{"compound": "an isolated pair of neutral Ni and Sr atoms", "system": "lowest electronic state found, classical scattering by the repulsive part of the potential, Ni striking Sr at rest, by laboratory energy", "method": "scalar-relativistic r²SCAN", "remark": "not checked against measurements", "nuclear stopping cross section (at 167 eV) [eV Å²]": 295, "nuclear stopping cross section (at 501 eV) [eV Å²]": 567, "nuclear stopping cross section (at 1670 eV) [eV Å²]": 1080, "nuclear stopping cross section (at 5010 eV) [eV Å²]": 1690}
{"compound": "single gas-phase pair of neutral Ir and Tl atoms", "system": "lowest electronic state found, classical scattering by the repulsive part of the potential, Tl striking Ir at rest, by laboratory energy", "method": "scalar-relativistic r²SCAN", "remark": "not checked against measurements", "nuclear stopping cross section (at 206 eV) [eV Å²]": 612, "nuclear stopping cross section (at 619 eV) [eV Å²]": 1230, "nuclear stopping cross section (at 2063 eV) [eV Å²]": 2410, "nuclear stopping cross section (at 6190 eV) [eV Å²]": 4210}
{"compound": "single gas-phase pair of neutral Kr and Au atoms", "system": "lowest electronic state found, classical scattering by the repulsive part of the potential, Kr striking Au at rest, by laboratory energy", "method": "scalar-relativistic r²SCAN", "remark": "not checked against measurements", "nuclear stopping cross section (at 143 eV) [eV Å²]": 304, "nuclear stopping cross section (at 428 eV) [eV Å²]": 595, "nuclear stopping cross section (at 1425 eV) [eV Å²]": 1140, "nuclear stopping cross section (at 4276 eV) [eV Å²]": 1880}
{"compound": "single gas-phase pair of neutral Ta and Au atoms", "system": "lowest electronic state found, classical scattering by the repulsive part of the potential, Ta striking Au at rest, by laboratory energy", "method": "scalar-relativistic r²SCAN", "remark": "not checked against measurements", "nuclear stopping cross section (at 192 eV) [eV Å²]": 518, "nuclear stopping cross section (at 576 eV) [eV Å²]": 1050, "nuclear stopping cross section (at 1919 eV) [eV Å²]": 2110, "nuclear stopping cross section (at 5756 eV) [eV Å²]": 3730}
{"compound": "single gas-phase pair of neutral Y and Ta atoms", "system": "lowest electronic state found, classical scattering by the repulsive part of the potential, Y striking Ta at rest, by laboratory energy", "method": "scalar-relativistic r²SCAN", "remark": "not checked against measurements", "nuclear stopping cross section (at 149 eV) [eV Å²]": 325, "nuclear stopping cross section (at 447 eV) [eV Å²]": 637, "nuclear stopping cross section (at 1491 eV) [eV Å²]": 1220, "nuclear stopping cross section (at 4474 eV) [eV Å²]": 2030}
{"compound": "single gas-phase pair of neutral As and Y atoms", "system": "lowest electronic state found, classical scattering by the repulsive part of the potential, As striking Y at rest, by laboratory energy", "method": "scalar-relativistic r²SCAN", "remark": "not checked against measurements", "nuclear stopping cross section (at 184 eV) [eV Å²]": 417, "nuclear stopping cross section (at 553 eV) [eV Å²]": 760, "nuclear stopping cross section (at 1843 eV) [eV Å²]": 1340, "nuclear stopping cross section (at 5528 eV) [eV Å²]": 2140}
{"compound": "an isolated pair of neutral As and Te atoms", "system": "lowest electronic state found, classical scattering by the repulsive part of the potential, As striking Te at rest, by laboratory energy", "method": "scalar-relativistic r²SCAN", "remark": "not checked against measurements", "nuclear stopping cross section (at 159 eV) [eV Å²]": 361, "nuclear stopping cross section (at 476 eV) [eV Å²]": 681, "nuclear stopping cross section (at 1587 eV) [eV Å²]": 1270, "nuclear stopping cross section (at 4761 eV) [eV Å²]": 1990}
{"compound": "single gas-phase pair of neutral B and I atoms", "system": "lowest electronic state found, classical scattering by the repulsive part of the potential, B striking I at rest, by laboratory energy", "method": "scalar-relativistic r²SCAN", "remark": "not checked against measurements", "nuclear stopping cross section (at 109 eV) [eV Å²]": 46.4, "nuclear stopping cross section (at 326 eV) [eV Å²]": 75.0, "nuclear stopping cross section (at 1085 eV) [eV Å²]": 114, "nuclear stopping cross section (at 3256 eV) [eV Å²]": 142}
{"compound": "single gas-phase pair of neutral Li and Kr atoms", "system": "lowest electronic state found, classical scattering by the repulsive part of the potential, Li striking Kr at rest, by laboratory energy", "method": "scalar-relativistic r²SCAN", "remark": "not checked against measurements", "nuclear stopping cross section (at 108 eV) [eV Å²]": 31.6, "nuclear stopping cross section (at 325 eV) [eV Å²]": 45.5, "nuclear stopping cross section (at 1083 eV) [eV Å²]": 60.4, "nuclear stopping cross section (at 3248 eV) [eV Å²]": 65.7}
{"compound": "single gas-phase pair of neutral Si and Sr atoms", "system": "lowest electronic state found, classical scattering by the repulsive part of the potential, Sr striking Si at rest, by laboratory energy", "method": "scalar-relativistic r²SCAN", "remark": "not checked against measurements", "nuclear stopping cross section (at 412 eV) [eV Å²]": 603, "nuclear stopping cross section (at 1236 eV) [eV Å²]": 1020, "nuclear stopping cross section (at 4120 eV) [eV Å²]": 1620, "nuclear stopping cross section (at 12359 eV) [eV Å²]": 2260}
{"compound": "single gas-phase pair of neutral Kr and Ta atoms", "system": "lowest electronic state found, classical scattering by the repulsive part of the potential, Ta striking Kr at rest, by laboratory energy", "method": "scalar-relativistic r²SCAN", "remark": "not checked against measurements", "nuclear stopping cross section (at 316 eV) [eV Å²]": 697, "nuclear stopping cross section (at 948 eV) [eV Å²]": 1310, "nuclear stopping cross section (at 3159 eV) [eV Å²]": 2430, "nuclear stopping cross section (at 9478 eV) [eV Å²]": 4060}
{"compound": "single gas-phase pair of neutral Al and P atoms", "system": "lowest electronic state found, classical scattering by the repulsive part of the potential, P striking Al at rest, by laboratory energy", "method": "scalar-relativistic r²SCAN", "remark": "not checked against measurements", "nuclear stopping cross section (at 215 eV) [eV Å²]": 291, "nuclear stopping cross section (at 644 eV) [eV Å²]": 466, "nuclear stopping cross section (at 2148 eV) [eV Å²]": 720, "nuclear stopping cross section (at 6444 eV) [eV Å²]": 855}
{"compound": "an isolated pair of neutral O and Ge atoms", "system": "lowest electronic state found, classical scattering by the repulsive part of the potential, Ge striking O at rest, by laboratory energy", "method": "scalar-relativistic r²SCAN", "remark": "not checked against measurements", "nuclear stopping cross section (at 554 eV) [eV Å²]": 395, "nuclear stopping cross section (at 1662 eV) [eV Å²]": 688, "nuclear stopping cross section (at 5540 eV) [eV Å²]": 1080, "nuclear stopping cross section (at 16619 eV) [eV Å²]": 1460}
{"compound": "single gas-phase pair of neutral Cu and Ge atoms", "system": "lowest electronic state found, classical scattering by the repulsive part of the potential, Cu striking Ge at rest, by laboratory energy", "method": "scalar-relativistic r²SCAN", "remark": "not checked against measurements", "nuclear stopping cross section (at 187 eV) [eV Å²]": 332, "nuclear stopping cross section (at 562 eV) [eV Å²]": 642, "nuclear stopping cross section (at 1875 eV) [eV Å²]": 1160, "nuclear stopping cross section (at 5625 eV) [eV Å²]": 1760}
{"compound": "single gas-phase pair of neutral As and In atoms", "system": "lowest electronic state found, classical scattering by the repulsive part of the potential, As striking In at rest, by laboratory energy", "method": "scalar-relativistic r²SCAN", "remark": "not checked against measurements", "nuclear stopping cross section (at 165 eV) [eV Å²]": 358, "nuclear stopping cross section (at 496 eV) [eV Å²]": 696, "nuclear stopping cross section (at 1653 eV) [eV Å²]": 1310, "nuclear stopping cross section (at 4958 eV) [eV Å²]": 2050}
{"compound": "single gas-phase pair of neutral O and Au atoms", "system": "lowest electronic state found, classical scattering by the repulsive part of the potential, O striking Au at rest, by laboratory energy", "method": "scalar-relativistic r²SCAN", "remark": "not checked against measurements", "nuclear stopping cross section (at 108 eV) [eV Å²]": 45.0, "nuclear stopping cross section (at 324 eV) [eV Å²]": 83.3, "nuclear stopping cross section (at 1081 eV) [eV Å²]": 146, "nuclear stopping cross section (at 3244 eV) [eV Å²]": 213}
{"compound": "single gas-phase pair of neutral In and Au atoms", "system": "lowest electronic state found, classical scattering by the repulsive part of the potential, In striking Au at rest, by laboratory energy", "method": "scalar-relativistic r²SCAN", "remark": "not checked against measurements", "nuclear stopping cross section (at 158 eV) [eV Å²]": 424, "nuclear stopping cross section (at 475 eV) [eV Å²]": 835, "nuclear stopping cross section (at 1583 eV) [eV Å²]": 1600, "nuclear stopping cross section (at 4749 eV) [eV Å²]": 2700}
{"compound": "single gas-phase pair of neutral Mg and Te atoms", "system": "lowest electronic state found, classical scattering by the repulsive part of the potential, Te striking Mg at rest, by laboratory energy", "method": "scalar-relativistic r²SCAN", "remark": "not checked against measurements", "nuclear stopping cross section (at 625 eV) [eV Å²]": 643, "nuclear stopping cross section (at 1875 eV) [eV Å²]": 1150, "nuclear stopping cross section (at 6250 eV) [eV Å²]": 1950}
{"compound": "an isolated pair of neutral Ar and Ti atoms", "system": "lowest electronic state found, classical scattering by the repulsive part of the potential, Ar striking Ti at rest, by laboratory energy", "method": "scalar-relativistic r²SCAN", "remark": "not checked against measurements", "nuclear stopping cross section (at 183 eV) [eV Å²]": 315, "nuclear stopping cross section (at 550 eV) [eV Å²]": 535, "nuclear stopping cross section (at 1835 eV) [eV Å²]": 856, "nuclear stopping cross section (at 5504 eV) [eV Å²]": 1150}
{"compound": "an isolated pair of neutral Cr and Bi atoms", "system": "lowest electronic state found, classical scattering by the repulsive part of the potential, Bi striking Cr at rest, by laboratory energy", "method": "scalar-relativistic r²SCAN", "remark": "not checked against measurements", "nuclear stopping cross section (at 502 eV) [eV Å²]": 803, "nuclear stopping cross section (at 1506 eV) [eV Å²]": 1490, "nuclear stopping cross section (at 5019 eV) [eV Å²]": 2670, "nuclear stopping cross section (at 15057 eV) [eV Å²]": 4340}
{"compound": "single gas-phase pair of neutral Ru and Ir atoms", "system": "lowest electronic state found, classical scattering by the repulsive part of the potential, Ru striking Ir at rest, by laboratory energy", "method": "scalar-relativistic r²SCAN", "remark": "not checked against measurements", "nuclear stopping cross section (at 153 eV) [eV Å²]": 332, "nuclear stopping cross section (at 458 eV) [eV Å²]": 686, "nuclear stopping cross section (at 1526 eV) [eV Å²]": 1380, "nuclear stopping cross section (at 4577 eV) [eV Å²]": 2340}
{"compound": "an isolated pair of neutral B and Se atoms", "system": "lowest electronic state found, classical scattering by the repulsive part of the potential, B striking Se at rest, by laboratory energy", "method": "scalar-relativistic r²SCAN", "remark": "not checked against measurements", "nuclear stopping cross section (at 114 eV) [eV Å²]": 53.7, "nuclear stopping cross section (at 341 eV) [eV Å²]": 85.6, "nuclear stopping cross section (at 1137 eV) [eV Å²]": 128, "nuclear stopping cross section (at 3411 eV) [eV Å²]": 154}
{"compound": "an isolated pair of neutral Ti and Zn atoms", "system": "lowest electronic state found, classical scattering by the repulsive part of the potential, Zn striking Ti at rest, by laboratory energy", "method": "scalar-relativistic r²SCAN", "remark": "not checked against measurements", "nuclear stopping cross section (at 237 eV) [eV Å²]": 396, "nuclear stopping cross section (at 710 eV) [eV Å²]": 703, "nuclear stopping cross section (at 2366 eV) [eV Å²]": 1220, "nuclear stopping cross section (at 7098 eV) [eV Å²]": 1880}
{"compound": "single gas-phase pair of neutral Hf and Au atoms", "system": "lowest electronic state found, classical scattering by the repulsive part of the potential, Hf striking Au at rest, by laboratory energy", "method": "scalar-relativistic r²SCAN", "remark": "not checked against measurements", "nuclear stopping cross section (at 191 eV) [eV Å²]": 511, "nuclear stopping cross section (at 572 eV) [eV Å²]": 1030, "nuclear stopping cross section (at 1906 eV) [eV Å²]": 2070, "nuclear stopping cross section (at 5719 eV) [eV Å²]": 3680}
{"compound": "single gas-phase pair of neutral He and Sn atoms", "system": "lowest electronic state found, classical scattering by the repulsive part of the potential, He striking Sn at rest, by laboratory energy", "method": "scalar-relativistic r²SCAN", "remark": "not checked against measurements", "nuclear stopping cross section (at 103 eV) [eV Å²]": 11.6, "nuclear stopping cross section (at 310 eV) [eV Å²]": 17.1, "nuclear stopping cross section (at 1034 eV) [eV Å²]": 23.3, "nuclear stopping cross section (at 3101 eV) [eV Å²]": 25.9}
{"compound": "single gas-phase pair of neutral H and He atoms", "system": "lowest electronic state found, classical scattering by the repulsive part of the potential, He striking H at rest, by laboratory energy", "method": "scalar-relativistic r²SCAN", "remark": "not checked against measurements", "nuclear stopping cross section (at 497 eV) [eV Å²]": 19.1, "nuclear stopping cross section (at 1491 eV) [eV Å²]": 15.8}
{"compound": "single gas-phase pair of neutral Ne and Au atoms", "system": "lowest electronic state found, classical scattering by the repulsive part of the potential, Au striking Ne at rest, by laboratory energy", "method": "scalar-relativistic r²SCAN", "remark": "not checked against measurements", "nuclear stopping cross section (at 1076 eV) [eV Å²]": 643, "nuclear stopping cross section (at 3228 eV) [eV Å²]": 1170, "nuclear stopping cross section (at 10761 eV) [eV Å²]": 2010, "nuclear stopping cross section (at 32282 eV) [eV Å²]": 2990}
{"compound": "single gas-phase pair of neutral Be and Os atoms", "system": "lowest electronic state found, classical scattering by the repulsive part of the potential, Os striking Be at rest, by laboratory energy", "method": "scalar-relativistic r²SCAN", "remark": "not checked against measurements", "nuclear stopping cross section (at 2211 eV) [eV Å²]": 447, "nuclear stopping cross section (at 6632 eV) [eV Å²]": 763, "nuclear stopping cross section (at 22108 eV) [eV Å²]": 1200, "nuclear stopping cross section (at 66324 eV) [eV Å²]": 1600}
{"compound": "single gas-phase pair of neutral Ne and Cs atoms", "system": "lowest electronic state found, classical scattering by the repulsive part of the potential, Ne striking Cs at rest, by laboratory energy", "method": "scalar-relativistic r²SCAN", "remark": "not checked against measurements", "nuclear stopping cross section (at 115 eV) [eV Å²]": 95.3, "nuclear stopping cross section (at 346 eV) [eV Å²]": 171, "nuclear stopping cross section (at 1152 eV) [eV Å²]": 283}
{"compound": "single gas-phase pair of neutral Al and Ni atoms", "system": "lowest electronic state found, classical scattering by the repulsive part of the potential, Ni striking Al at rest, by laboratory energy", "method": "scalar-relativistic r²SCAN", "remark": "not checked against measurements", "nuclear stopping cross section (at 318 eV) [eV Å²]": 383, "nuclear stopping cross section (at 953 eV) [eV Å²]": 697, "nuclear stopping cross section (at 3175 eV) [eV Å²]": 1130, "nuclear stopping cross section (at 9526 eV) [eV Å²]": 1560}
{"compound": "single gas-phase pair of neutral He and Zn atoms", "system": "lowest electronic state found, classical scattering by the repulsive part of the potential, He striking Zn at rest, by laboratory energy", "method": "scalar-relativistic r²SCAN", "remark": "not checked against measurements", "nuclear stopping cross section (at 106 eV) [eV Å²]": 14.4, "nuclear stopping cross section (at 318 eV) [eV Å²]": 20.3, "nuclear stopping cross section (at 1061 eV) [eV Å²]": 26.5, "nuclear stopping cross section (at 3184 eV) [eV Å²]": 28.8}
{"compound": "single gas-phase pair of neutral Si and Os atoms", "system": "lowest electronic state found, classical scattering by the repulsive part of the potential, Os striking Si at rest, by laboratory energy", "method": "scalar-relativistic r²SCAN", "remark": "not checked against measurements", "nuclear stopping cross section (at 777 eV) [eV Å²]": 674, "nuclear stopping cross section (at 2332 eV) [eV Å²]": 1270, "nuclear stopping cross section (at 7773 eV) [eV Å²]": 2220, "nuclear stopping cross section (at 23320 eV) [eV Å²]": 3390}